Calculated properties

The ligand transfer F* + Hacac → acac* + HF, which hands acac to a top Ga atom (originally bonded to 5 F) on amorphous GaF3 (1.39 nm² cell) was studied in rev-vdW-DF2//r2SCAN+rVV10 (remark: r2SCAN+rVV10 missed its lab check on barriers; a lower path may exist; one site of one small amorphous model; other bonds change too; the product has a lower form), where its Ea,overall (largest rise from any state to a later one, incl. desorption) equals 1.47 eV.
Within binary-encounter-Bethe (BEB) theory on G0W0 levels//ωB97X-D3(BJ), gaseous Ta(O)H(OiPr)2 (name: hydridodiisopropoxooxotantalum) (remark: not checked against measurements) is found to have a total cross section for ionization by electron impact at 12 eV of 0.410 Å², a total cross section for ionization by electron impact at 15 eV of 2.88 Å², a total cross section for ionization by electron impact at 20 eV of 8.78 Å², a total cross section for ionization by electron impact at 30 eV of 17.5 Å², a total cross section for ionization by electron impact at 50 eV of 25.0 Å² and a total cross section for ionization by electron impact at 70 eV of 26.9 Å².
Within r²SCAN, an O atom (bonded to 1 In and 2 Ga; 2.40 Å from the defect) at interstitial H (charge +1; as a hydroxyl; nearest metals Ga at 2.5 Å, In at 2.6 Å, Ga at 2.6 Å, In at 2.7 Å and In at 2.9 Å) in amorphous In-Ga-O with In:Ga = 1:2 (remark: such values missed their lab check; a learned potential made the glass) is found to have a ¹⁷O QCC (C_Q) of 4.36 MHz and an electric field gradient asymmetry parameter of 0.41.
The reaction Sn(NMe2)4 → Sn(NMe2)3* + NMe2* (dissociative adsorption) on anatase TiO2(101) without adsorbates (1.16 nm² surface cell) was studied in r2SCAN+rVV10 (remark: crowded by its periodic images), where its out-of-plane dipole moment change per cell from the starting surface to the transition state (outward positive) equals 0.71 e Å.
Within PBEsol on HSE06 geometries, a substitutional chromium impurity at the magnesium site in MgO (charge +2, spin 1, about C2h symmetry, nucleus: O with 6 Mg at 2.09 to 2.12 Å, 3.62 Å from the atom with the most spin, mean of 4 alike) is found to have a ¹⁷O hyperfine coupling (Axx + Ayy + Azz)/3 of -0.34 MHz, an anisotropic ¹⁷O hyperfine coupling constant b (A∥ = a + 2b) of -0.19 MHz, a nuclear quadrupole coupling constant of ¹⁷O of -0.15 MHz and a net spin within the atom's Voronoi cell of -0.002 electrons.
Within HISS, H interstitial in amorphous In-La-O (In:La = 5:1) (site-averaged, EF at the CBM, relative to ½H2) (remark: a learned potential made the glass; not checked against measurements; some of its traps are shallow in r2SCAN, and may ionise in a larger cell) is found to have a formation energy in charge state -1 of 0.25 eV.
Within r2SCAN on HSE06 geometries, O on N's site next to S on N's site in wurtzite AlN [P63mc] (charge +1, spin 1/2, about C1 symmetry) (remark: this charge is never the stable one) is found to have a N↑ − N↓ summed over all Al atoms of 0.61 electrons, a N↑ − N↓ summed over all N atoms of 0.29 electrons, a N↑ − N↓ summed over all O atoms of 0.09 electrons and a N↑ − N↓ summed over all S atoms of 0.00 electrons.
Within optB88-vdW//rev-vdW-DF2, the surface reaction AlCl3* + CuCl* → AlCl4* + Cu* on an Al/Cu-terminated θ-CuAl2(101) slab (remark: the same calculation in rev-vdW-DF2 missed its lab check) is found to have a ΔE‡ from the separately adsorbed reactants of 0.49 eV.
An N atom (in C2H5N; bonded to 2 C, and to 2 Ir of the surface) of the adsorbed product of the step NMe2* → MeN=CH2* + H* (earlier: NMe2 is adsorbed alone) on bare Ir(111) (coverage 0.98 per nm²) was studied in PBEsol ΔSCF on r2SCAN+rVV10 geometries (remark: not checked against measurements; the product may have lower forms), where its core-level N 1s binding-energy shift (relative to N bonded to H and 2 C in gaseous HNMe2, after adding the adsorbate-free surface's work function) equals -0.53 eV.
Vacancy-mediated migration of tantalum in AlOs [Pm-3m, No. 221] (substitutional on the Al site, paired with V_Al) was studied in PBEsol on r2SCAN geometries (remark: the same calculation in r2SCAN missed its lab check), where its Q at fixed vacancy concentration equals 4.95 eV.
An O atom (bonded to C and Si, and to Cu of the surface; one of 2 alike) of intact adsorbed Si(OMe)4 on clean Cu(111) (surface concentration Γ = 1.14 nm⁻²) was studied in r2SCAN ΔSCF on r2SCAN+rVV10 geometries (remark: not checked against measurements), where its core-level O 1s binding-energy shift (relative to O bonded to C and Si in gaseous Si(OMe)4, after adding the adsorbate-free surface's work function) equals -0.18 eV, its initial-state part of the O 1s shift (relative to O bonded to C and Si in gaseous Si(OMe)4, after adding the adsorbate-free surface's work function) equals 2.15 eV and its final-state (screening) part of the O 1s shift (relative to O bonded to C and Si in gaseous Si(OMe)4, after adding the adsorbate-free surface's work function) equals -2.33 eV.
the reaction Co(tmeda)Cl2* → Co(CH3N(CH2)CH2CH2N(CH3)CH3)Cl2* + H* on Co/Si-terminated CoSi(100) precovered with 3.8 I per nm² (1.56 nm² cell, tmeda: tetramethylethylenediamine) was studied in rev-vdW-DF2 (remark: this method missed its lab check on clean surfaces' barriers; the search may have missed a lower arrangement of the layer; the clean surface was searched harder than the layer; it binds differently on the clean surface), where its transition-state energy relative to that on the clean surface, both referenced to the gas phase equals 1.29 eV.
A Cl atom (bonded to Mo, and to Si and Co of the surface; one of 2 alike) of intact adsorbed MoCl5 on bare CoSi2(111), ending in a Si-Co-Si trilayer (coverage 0.91 per nm²) was studied in r2SCAN on r2SCAN+rVV10 geometries (remark: at best metastable, as a reacted form is lower), where its atoms-in-molecules (AIM) charge on Cl in the ground state equals -0.57 e, its Bader charge on core-ionised Cl, counting the hole's positive charge equals -0.05 e and its adsorbate's uptake of Bader electrons in response to core ionisation (overstates the charge transfer) equals 0.62.
Within PBE0-D3(BJ)//ωB97X-D3(BJ), the gas-phase dissociation SbCl2(OiPr) → SbCl2 + OiPr (remark: not checked against measurements) is found to have a D_0 of 3.04 eV.
The carbon-carbon pair (C_O–C_O) in o-HfO2 [Pca21, No. 29] (charge +1, spin 1/2, on the O site with 4 Hf at a mean 2.18 Å and the O site with 4 Hf at a mean 2.18 Å, about C1 symmetry, nucleus: C with 1 C at 1.31 Å and 4 Hf at 2.23 to 2.58 Å, part of the defect and with the most spin) was studied in r2SCAN on HSE06 geometries (remark: the electron may be partly the host's own; in a test radical the isotropic part was over 25% off the all-electron value), where its A_iso(¹³C) equals 21.0 MHz and its b(¹³C) (where A∥ = a + 2b) equals 28.1 MHz.
A Zn atom (with a share of the trapped electrons; neighbours O at 1.98, 2.04 and 2.07 Å; nearest metal Zn at 2.60 Å; 1.57 Å from the defect) at an O vacancy (charge 0; the missing O was bonded to 4 Zn; nearest metals Zn at 1.6 Å, Zn at 1.9 Å, Zn at 1.9 Å, Zn at 3.0 Å and In at 3.6 Å) in a-In–Ga–Zn–O with cation ratio In:Ga:Zn = 1:1:4 was studied in LAK ΔSCF on r2SCAN geometries (remark: not checked against measurements; a learned potential made the glass), where its EB(Zn 2p) − ⟨EB(Zn 2p, defect-free film)⟩ equals -0.14 eV.
a Cp overlayer on the mixed Si/Ti-terminated (0001) face of Ti5Si3 (1.44 nm² surface supercell) was studied in RPBE//rev-vdW-DF2 (remark: not checked against measurements; the surface itself rearranges; the program warned about an electronic state), where its ΔEf per adsorbate at 2.8 nm^-2 vs. CH4(g) and H2(g), mean equals 6.17 eV.
Within HSE06 on r2SCAN+rVV10 geometries, a free-standing (100) film of 6 cation layers cut from antipolar orthorhombic (Pbca) Hf0.5Zr0.5O2 (indexed on a 10.0 × 5.2 × 5.1 Å cell, Hf and Zr in alternate planes, with 1 NH3 taken up on each face per 27 Å² cell) (remark: not checked against measurements; sensitive to the arrangement of H) is found to have a vacuum-level difference ΔE_vac between the two sides (absolute value) of 0.03 eV.
Within r2SCAN+rVV10, CH4/a-Si3N4 (4.3 F nm⁻², 4.3 NH nm⁻²) (molecular adsorbate, areal density 0.86 nm⁻²) (remark: one small patch, and a learned potential made the glass; the surface is metastable, as it has a lower form) is found to have an energy cost of deforming the surface to its adsorbed geometry of 0.00 eV, an adsorbate strain energy (distortion/interaction analysis) of 0.00 eV, an interaction energy of the deformed adsorbate and surface of -0.23 eV, a nonlocal dispersion component of E_ads of -0.14 eV, a zero-point vibrational energy difference upon adsorption of 0.03 eV and an ω_max of the adsorbate (harmonic) of 3140 cm-1.
a single Hf adatom on the Mg(0001) surface was studied in r2SCAN+rVV10, where its shortest adatom–Mg bond length at the saddle point of the hop with the lowest activation energy equals 2.75 angstrom, its height h at the TS of the most favorable hop, above the top atom of the clean surface equals 1.89 angstrom and its size of the adatom's Hirshfeld spin moment at the activated state of the easiest hop equals 1.68 Bohr magnetons.
self-trapped holes (a peroxide at charge +2) in amorphous Ga-Zn oxide (Ga:Zn = 1:2) (on atoms within a few Å of an O site at the top of the valence band, originally bonded to Zn at 1.94 Å, Zn at 1.95 Å, Zn at 1.99 Å, Zn at 2.04 Å, Fermi level at the conduction band minimum, against the perfect film) was studied in HISS (remark: a learned potential made the glass; not checked against measurements, and a related check on crystals missed; a single hole may be bound too weakly; one site in one model), where its formation energy in charge state +1 equals 3.19 eV.
Within r²SCAN, an O atom (bonded to 3 In at 2.10 to 2.23 Å) in am-In2O3 (melt-quench model no. 7, without defects) (remark: such values missed their lab check; a learned potential made the glass) is found to have a ¹⁷O QCC (C_Q) of 5.11 MHz and an electric field gradient asymmetry parameter of 0.83.
Within r2SCAN+rVV10, a shorted capacitor of monoclinic (P21/c) Hf0.5Zr0.5O2 (001) between Ni(001) electrodes (8 cation planes thick, ordered alloy, clamped to the polar phase's lattice, twofold axis a along the polar phase's long axis, fcc Ni strained to fit the film, abrupt single-domain model, at the wider of its two interfaces) (remark: not checked against measurements) is found to have an area-normalised count of contacts from film zirconium to electrode nickel of 13.3 per nm², a shortest distance from a film zirconium atom to an electrode nickel atom of 2.81 angstrom and a mean contact distance between the film's zirconium and the electrode's nickel atoms of 3.22 angstrom.
the step cyclo[CH(SiCl)CHCHCHCH]* → (C5H5)* + SiCl* on Sc/Si-terminated ScSi(010) (axes c < a < b) was studied in RPBE//rev-vdW-DF2 (remark: not checked against measurements; a bond is so stretched that an adsorbate may be little more than its pieces), where its reaction energy for separately adsorbed reactants and products equals -1.98 eV.
Within r²SCAN, Na migration by the vacancy mechanism in V2N [P-31m] (on V's site, paired with a vacancy of V) is found to have a Bader charge on Na in the most stable configuration of 0.78 e, a magnetic moment of Na in the lowest-energy state of 0 Bohr magnetons, a relaxation volume in the lowest-energy state of -0.4 Å3, a d_min(Na-N) in the lowest-energy configuration of 2.20 angstrom and a d_min(Na-V) in the lowest-energy configuration of 2.58 angstrom.
the aqueous cleavage of the Ti-N bond of Ti(NH2)3-NHTi(NH2)3 (a cluster model of a nitrogen-rich nitride of Ti) by HO2⁻ (keeping its O-O bond) (3 further explicit waters, etchant at 1 mol/L, a path on which the metal first binds the new group) was studied in PBE0-D3(BJ)/SMD//B3LYP-D4 (remark: this method missed its lab check; the change with temperature is unreliable; the metal has fewer neighbors than in many solids, so may react far more easily than its film; the metal may hold too few waters; ωB97M-V's barriers on metals are below measured ones; forms with a further bridge, which can be much lower, were left out), where its log10 of the Eyring rate constant per bond (s⁻¹) at 80 °C and 1 M etchant equals 7.4.
V_O near the a-La2O3/a-HfO2 interface (at a depth of 0.5 Å in amorphous La2O3 from interface 1, with 1 Hf and 3 La nearest neighbors) was studied in HSE (remark: one site in one model; this method missed its lab check), where its +1/0 trap level above the valence band edge of amorphous La2O3 equals 3.68 eV, its trap depth below the conduction band of amorphous La2O3, +1/0 transition equals 1.05 eV, its +1/0 trap level above the valence band edge of amorphous HfO2 equals 4.36 eV and its trap depth below the conduction band of amorphous HfO2, +1/0 transition equals 1.19 eV.
The band of the Si-O stretch of OH bonded to Si (the lower in wavenumber of 2 such; one mode per cell) at the reacting site after the step O-H* + SiMe2(NMe2)2 → O-SiMe(NMe2)2* + CH4 on a-SiO2 (4.1 OH/nm²) (1.5 nm² supercell) was studied in r2SCAN+rVV10 (remark: not checked against measurements; one small patch, and a learned potential made the glass; the product may have lower forms), where its IIR per cell (E ⊥ surface) equals 4.7 km/mol.
Within r2SCAN on r2SCAN+rVV10 geometries, an F atom (bonded to Ti) of intact adsorbed TiF4 on clean Ru(0001) (surface concentration Γ = 0.99 nm⁻²) is found to have an atoms-in-molecules (AIM) charge on F in the ground state of -0.63 e, a Bader charge on core-ionised F, counting the hole's positive charge of 0.03 e and an adsorbate's uptake of Bader electrons in response to core ionisation (overstates the charge transfer) of 0.64.
The reaction P2(g) → P2* (adsorption of a growth species) on clean (110)-oriented InAs surface (surface cell area 1.57 nm²) was studied in RPBE//r2SCAN+rVV10 (remark: not checked against measurements), where its adsorption energy Ead (more negative means stronger binding) equals -0.29 eV.
Within optB88-vdW//rev-vdW-DF2, the reaction Al(CH3CH(CH2)CH3)3* → Al(CH3CH(CH2)CH3)2* + CH3CH(CH2)CH3* on Al/Sc-terminated Al3Sc(111) precovered with 2.5 (Cp) per nm² (2.03 nm² surface supercell) (remark: the same calculation in rev-vdW-DF2 missed its lab check on clean surfaces' barriers; the surface itself rearranges) is found to have a forward barrier Ea,fwd, referenced to the adsorbed reactant of 0.98 eV.
Within rev-vdW-DF2//r2SCAN+rVV10, CoCp2 adsorbed on Si(111), with one CH3 on each top Si atom (molecular adsorbate, areal density 0.87 nm⁻²) (remark: not checked against measurements) is found to have an adsorption energy, defined as E(adsorbate/surface) − E(surface) − E(free adsorbate) of -0.33 eV.